First-principles data

Compound  Space group  Functional  E_form [eV/atom]
SY2Zn  Cmcm, no. 63  r2SCAN  -1.34